Computed values

In on Mg's site in MgZnSe2 [P-4m2] (an ordered alloy) was studied in r²SCAN+rVV10 with HSE06 band edges (remark: a further charge may be stable; this method missed its lab check), where its most positive stable charge state equals 1 e and its lowest stable defect charge state equals 0.00 e. Bi on Mo's site in MoSi2 [I4/mmm] was studied in r²SCAN (remark: not checked against measurements; may not be converged with the cell's size), where its heat of solution of bismuth (references: bulk Bi and bulk Mo) equals 8.61 eV. An O atom (bonded to 3 In and 1 Ga; to 2 In and 1 Ga without the defect; 2.85 Å from the defect) at interstitial H (charge -1; as a hydroxyl; nearest metals Ga at 2.5 Å, Ga at 2.6 Å, In at 2.6 Å, Ga at 2.8 Å and In at 2.8 Å) in amorphous In-Ga oxide (In:Ga = 1:2) was studied in r²SCAN (remark: not checked against measurements; a learned potential made the glass; metals trap two of the electrons, and in HSE06 such forms are almost never as stable as charge +1; includes a lasting rearrangement of the glass; without the cell's charged background, about 0.2 eV higher per unit of positive charge; with the core hole its sign may differ), where its initial-state O 1s core-level shift (CLS) from the mean O binding energy in the defect-free film equals 0.45 eV and its change in the atom's initial-state O 1s binding energy on introducing the defect equals 0.18 eV. Interstitial carbon in 3C-SiC [F-43m] (3C polytype, charge +2, D2d symmetry, local vibrational mode: the 2nd highest of 2, an asymmetric Si-C-Si stretch, degenerate, in a phonon gap) was studied in r²SCAN (remark: its lab check passed, but had no case like this), where its harmonic isotopic shift Δν relative to ¹²C on ¹³C labeling of the defect's C atom equals -10.5 1/cm. Within r²SCAN, an O atom (bonded to 2 In and 1 Ga; 1.80 Å from the defect) at interstitial H (charge +1; as a hydroxyl; nearest metals In at 2.7 Å, In at 2.7 Å, In at 2.8 Å, Ga at 3.0 Å and Ga at 3.4 Å) in amorphous In-Ga oxide (In:Ga = 1:1) (remark: not checked against measurements; a learned potential made the glass; without the cell's charged background, about 0.2 eV higher per unit of positive charge; with the core hole its sign may differ) is found to have an initial-state O 1s core-level shift (CLS) from the mean O binding energy in the defect-free film of 0.29 eV and a change in the atom's initial-state O 1s binding energy on introducing the defect of 0.56 eV. Within r²SCAN+rVV10, the band of the O-H stretch of hydrogen-bonded OH bonded to Hf (one mode per cell) at the reacting site before the step O-Hf(C5H5)(NMe2)(OH)* + H2O → O-Hf(C5H5)(OH)2* + HNMe2 (earlier: HfCp(NMe2)3 binds at O-H and loses NMe2 as HNMe2, then H2O replaces the grafted group's NMe2 with OH, releasing HNMe2) on (101)-oriented alpha-cristobalite SiO2 with 4.9 Q3 Si-OH surface sites per nm² (1.6 nm² cell) (remark: such values missed their lab check in r2SCAN+rVV10; rough for a hydrogen-bonded group) is found to have an anharmonic wavenumber ν̃_anh (Morse approximation) of 3453 1/cm. the reaction of Hf(CH3O)(OH)3 with H2O to form Hf(OH)4 and CH3OH in the gas phase was studied in PBE0-D3(BJ)//ωB97X-D3(BJ) (remark: the same calculation in ωB97M-V missed its lab check on activation energies; the saddle lies below the separated products), where its enthalpy of the singlet transition state relative to the separated reactants at 298 K equals -16.4 kJ/mol. Within HSE06 on r²SCAN geometries, As_P at the In core of the 30° Shockley partial dislocation in InP [F-43m] (Burgers vector 1/6⟨112⟩, line along ⟨110⟩, glide plane (111), core structure: glide set, with its core atoms paired along the line, one defect per 16.7 Å of line) (remark: the same calculation in r2SCAN missed its lab check in Si) is found to have a dislocation binding energy for a Fermi level 0.83 eV above the valence band maximum, positive if attractive of 0.13 eV and a dislocation binding energy for a Fermi level 1.33 eV above the valence band maximum, positive if attractive of 0.11 eV. An In atom (neighbours O at 2.06, 2.06, 2.10, 2.16 and 2.35 Å; nearest metal Ga at 3.17 Å; 6.18 Å from the defect) at an O vacancy (charge +1; the missing O was bonded to 1 In, 1 Ga and 2 Zn; nearest metals Ga at 2.0 Å, In at 2.1 Å, Zn at 2.7 Å, Zn at 2.8 Å and In at 3.3 Å) in low-density a-InGaZnO4 model with ρ = 4.75 g·cm⁻³ was studied in r²SCAN (remark: a learned potential made the glass; this form is never the stable one in HSE06), where its Ns↑ − Ns↓ in the atom's PAW sphere equals 0.003 electrons, its p-orbital spin population in the atom's PAW sphere equals 0.002 electrons and its d contribution to the atomic spin moment inside the PAW sphere equals 0.001 electrons. An In atom (bonded to 6 O; to 7 O without the defect; 2.96 Å from the defect) at interstitial H (charge +1; as a hydroxyl; nearest metals Ga at 2.4 Å, In at 2.5 Å, In at 2.8 Å, In at 2.9 Å and In at 3.0 Å) in amorphous In-Ga-Zn oxide (In:Ga:Zn = 3:2:1) was studied in r²SCAN (remark: such values missed their lab check, which had only other elements; a learned potential made the glass), where its C_Q(¹¹⁵In) equals -283 MHz and its quadrupole asymmetry parameter η equals 0.58. Within PBEsol, the band of the O-H stretch of hydrogen-bonded OH bonded to Hf and two La (one mode per cell) at the reacting site before the step O-HfCl3* + H2O → O-HfCl2(OH)* + HCl (earlier: HfCl4 binds at O-H and loses Cl as HCl) on hydroxylated (0001) surface of hexagonal La2O3 with 10.0 OH groups per square nanometer (1.2 nm² cell) (remark: not checked against measurements; one of several forms of this termination; rough, from few k-points) is found to have an IR intensity per cell summed over both in-plane directions of 2300 km/mol. Co on Y's site in cubic Y2O3 [Ia-3] (charge -2, spin 1, on the Y site with 6 O at a mean 2.28 Å, about C1 symmetry, nucleus: O with 1 Co at 2.09 Å and 3 Y at 2.22 to 2.29 Å, 2.09 Å from the atom with the most spin) was studied in HSE06, where its oxygen-17 hyperfine interaction tensor eigenvalue closest to zero equals -4.71 MHz, its intermediate-magnitude principal value of the ¹⁷O hyperfine tensor equals -6.59 MHz, its principal component of A(¹⁷O) with the largest absolute value equals -10.4 MHz and its core-polarization contribution to the ¹⁷O isotropic hyperfine coupling constant equals 1.10 MHz. *SiF4 → *SiF3 + *F on the Co/Si-terminated CoSi2(110) facet was studied in rev-vdW-DF2 (remark: this method missed its lab check), where its reaction barrier measured from the adsorbed reactant equals 0.88 eV and its energy of the activated complex relative to the reactant in the gas phase equals 0.66 eV. The etch step F(g) → F (on its neighbour Si), with the surface's Si-Si parted (the first reaction of F• near the Si-Si back bond of (*Ge)(*Si)SiF2; once the site has reacted with 1 F2; Ge in place of one of the site's Si neighbours) on Si(100)-(2×1), with one F on each dimer atom (1.18 nm² cell) was studied in HSE06-D3(BJ)//r²SCAN+rVV10 (remark: not checked against measurements), where its energy of reaction, separated reactants to product equals -2.90 eV. Within G0W0@ωB97X-D3(BJ)//ωB97X-D3(BJ), gaseous SiCl2(NiPr2) (name: dichloro(diisopropylamido)silicon) (remark: not checked against measurements) is found to have a binding energy of the occupied level numbered 19 from the HOMO, degenerate sets counted once of 15.8 eV, a binding energy of the occupied level numbered 20 from the HOMO, degenerate sets counted once of 16.5 eV, a binding energy of the occupied level numbered 21 from the HOMO, degenerate sets counted once of 17.2 eV, a binding energy of the occupied level numbered 22 from the HOMO, degenerate sets counted once of 19.0 eV, a binding energy of the occupied level numbered 23 from the HOMO, degenerate sets counted once of 20.3 eV and a binding energy of the occupied level numbered 24 from the HOMO, degenerate sets counted once of 22.6 eV. hexagonal GaN (P63mc) in which Zr substitutes for 1.39% of the Ga (dopant concentration 6.1×10²⁰ cm⁻³) (periodic array of neutral dopants, at the undoped r2SCAN lattice, no spin-orbit coupling) was studied in LAK on r²SCAN geometries (remark: not checked against measurements), where its Fermi energy measured from the bottom of the conduction band in the dopant-free host with as many added electrons and a uniform neutralizing background equals 0.931 eV. A manganese-for-tin substitution in rutile SnO2 (net spin 4 μB at charge +1 and 3 μB at charge 0) was studied in DD-r²SCAN (remark: such barriers missed their lab check, and real ones can be far lower), where its classical e⁻ capture barrier (CCD curve crossing, q_initial = +1) equals 0.69 eV. A Hf atom (bonded to 6 O at 2.04 to 2.23 Å; 4.7 Å into the amorphous HfO2 from the SiO2/HfO2 interface nearest the channel's lower face) in a stack of La-incorporated HfO2/SiO2 on Si(001) was studied in r²SCAN ΔSCF on HSE06 geometries (remark: atoms' shifts narrowly missed their lab check; one small model of the interface; a final state kept from drawing electrons into an empty level; the frozen core made Hf's shifts 21% too large in test molecules), where its hafnium 4f binding energy minus its average over the interior of the amorphous HfO2 layer equals 0.29 eV. A bismuth-for-arsenic substitution in ordered AlSb0.75As0.25 [P-43m] (an ordered alloy) was studied in r²SCAN+rVV10, where its Bader charge of the Bi atom in charge state 0 equals -1.64 e. GaAlAs2 (P-4m2) at a substitutional Mg doping level of 1.4×10²¹/cm³ (12.5% of Ga positions) (ordered alloy, periodic array of neutral dopants, at the undoped r2SCAN lattice, no spin-orbit coupling) was studied in r²SCAN (remark: not checked against measurements), where its energy shift of the top of the valence band on doping, with the cores of the host atoms lined up equals 0.082 eV, its remaining spectral weight at the top of the valence band equals 96 %, its atom-projected weight of Mg at the valence band edge EV equals 0.8 %, its energy shift of the bottom of the conduction band on doping, with the cores of the host atoms lined up equals 0.223 eV, its unfolded spectral weight of the conduction band minimum equals 86 % and its CBM weight on Mg equals 0.7 %. antipolar orthorhombic Pbca Hf0.5Zr0.5O2 with 1.56% uncompensated O vacancies on the O sites (clamped to the polar phase's (001) plane at 0% biaxial strain, in its own lowest orientation, one quasi-random Hf16Zr16O63 cell) was studied in r²SCAN+rVV10, where its average volume per cation equals 33.16 Å³ and its average in-plane stress (positive = tensile, negative = compressive) equals -0.3 GPa. a van der Waals heterostructure of monolayer WSe2 on polar monolayer Ga2Se3 (α-In2Se3 structure) (2×2 on √3×√3 cells, rotated by 30°, the polar layer strained to fit, as the polar layer's dipole switches from away from WSe2 to toward it) was studied in rev-vdW-DF2 (remark: not checked against measurements; sensitive to the choice of valence shells), where its change in total energy per unit area equals 1.20 meV/Å². Within HSE06 on r²SCAN geometries, an O atom (bonded to 1 In and 3 Zn; 2.96 Å from the defect) at an O vacancy with one H 3.5 Å away (charge -1; as H on metal; the missing O was bonded to 1 In and 3 Zn; the metals nearest to the vacant site are Zn at 1.5 Å, Zn at 2.0 Å, Zn at 2.1 Å, In at 2.1 Å and In at 3.5 Å) in amorphous In-Zn mixed oxide with a molar In-to-Zn ratio of 1:3 (remark: such values missed their lab check; a learned potential made the glass; it may ionize in a larger cell; metals trap two of the electrons, and in HSE06 such forms are almost never as stable as charge +1) is found to have a ¹⁷O quadrupolar coupling constant C_Q of -2.71 MHz. The complex formed by interstitial nitrogen and a silicon-for-aluminum substitution in AlN (charge +1, spin 1/2, about Cs symmetry, nucleus: Al with 4 N at 1.86 to 1.88 Å, 2.9 Å from the atom with the most spin) was studied in HSE06 (remark: the isotropic part lacks core polarization), where its a_iso(²⁷Al) equals -13.0 MHz and its ²⁷Al dipolar hyperfine coupling b (A∥ = a_iso + 2b) equals 0.51 MHz. the gas-phase oxidative addition Ru(Me-amd)2(CO) + N2H4 → Ru(Me-amd)2(NH2)2(CO) (Me-amd: N,N'-dimethylacetamidinate) was studied in transition-state theory with Eckart tunneling on PW6B95-D3(BJ)//ωB97X-D3(BJ) (remark: the same calculation in ωB97M-V missed its lab check on rates; spin-contaminated; may be far slower at low pressure), where its decadic logarithm of the reaction rate constant in cm³ per molecule per second at 100 °C in the high-pressure limit equals -35.5, its decadic logarithm of the reaction rate constant in cm³ per molecule per second at 200 °C in the high-pressure limit equals -31.3, its decadic logarithm of the reaction rate constant in cm³ per molecule per second at 300 °C in the high-pressure limit equals -28.3 and its decadic logarithm of the reaction rate constant in cm³ per molecule per second at 400 °C in the high-pressure limit equals -26.1. Within HSE06, interstitial hydrogen close to the interface of SiO2 with the (001) face of silicon (model 2) (3.9 Å into the amorphous SiO2 from interface 1, bonded to 1 H at charge +1, bonded to 1 H at charge -1) (remark: one site in one model; its rebonding leaves an atom further out short of a bond; the defect moves or rebonds away from this site; this method missed its lab check) is found to have an isotropic 29Si hyperfine parameter at the most spin-polarized atom in charge state 0 of -232.9 MHz. The complex formed by an aluminum-for-zinc substitution and an aluminum-for-zinc substitution in ZnTe (charge 0, Cs symmetry) was studied in HSE06 at r²SCAN's lattice, where its Al–Al bond length at the defect (64-site supercell, single k-point) equals 2.549 Å. Within one-shot HSE06 on r²SCAN+rVV10 orbitals and geometries, an unsupported (101) nanosheet comprising 6 cationic layers of t-ZrO2 (P42/nmc) (indexed on a 3.6 × 3.6 × 5.2 Å cell, with 2 H2O taken up on each face, doped with 2 La for Zr and 1 O vacancy per 45 Å² cell, dopants in the middle layers) (remark: not checked against measurements) is found to have a solution energy (hexagonal La2O3 consumed, monoclinic ZrO2 formed) of -0.019 eV per La. the reaction Si2H6* → 2 SiH3* on Ru/Si-terminated CsCl-type RuSi(110) precovered with 14.4 Si per nm² (0.97 nm² cell) was studied in optB88-vdW//rev-vdW-DF2 (remark: the same calculation in rev-vdW-DF2 missed its lab check on clean surfaces' barriers; the surface itself rearranges; it binds differently on the clean surface), where its ETS(covered) − ETS(clean), both relative to the gas phase equals 2.49 eV. Within HSE06, a rhodium-for-silicon substitution in β-Si3N4 (charge -1, spin 1, about C1 symmetry, nucleus: Si with 4 N at 1.66 to 1.75 Å, 3.07 Å from the atom with the most spin) (remark: the isotropic part lacks core polarization) is found to have a smallest-magnitude principal value of the ²⁹Si hyperfine tensor of -6.65 MHz, a ²⁹Si principal hyperfine coupling constant (intermediate in magnitude) of -7.64 MHz and a silicon-29 hyperfine interaction along the principal axis of strongest coupling of -9.32 MHz. Within optB88-vdW//rev-vdW-DF2, the reaction Ru(dmpd)2* → Ru(CH3C(CH)CHC(CH2)CH3)(dmpd)* + H* on Ru(0001) precovered with 10.1 H per nm² (1.59 nm² cell, dmpd: 2,4-dimethylpentadienyl) (remark: the same calculation in rev-vdW-DF2 missed its lab check on clean surfaces' barriers; the search may have missed a lower arrangement of the layer) is found to have a reaction barrier measured from the adsorbed reactant of 0.37 eV and an ETS(covered) − ETS(clean), both relative to the gas phase of 0.33 eV. Within r²SCAN+rVV10, an O dangling bond (backed by two Al) with F in place of the O near the interface of amorphous Al2O3 on monolayer WSe2 (1.3 Å into the amorphous Al2O3 from interface 1) (remark: one site in one model; the defect moves or rebonds away from this site; not checked against measurements) is found to have a passivation reaction energy (negative if exothermic) exchanging atoms with F2 molecules and O2 molecules (Fermi level at mid-gap of monolayer WSe2) of -0.86 eV.